clean vicinal Si(001)-2×1 with rebonded SB steps, reaction AsH2C(CH3)3(g) → AsHC(CH3)3* + H* (dissociative adsorption) at the two atoms of the upper terrace's last dimer (bare Si and bare Si), surface supercell of 4.73 nm²
functional: HSE06-D3(BJ)//r2SCAN+rVV10
remark: r2SCAN+rVV10 missed its lab check on barriers; a bare dimer is flat rather than buckled in some state; a structure isn't fully relaxed; the steps were kept buckled, though a level form with spins is lower in some methods
reverse barrier: 1.68 eV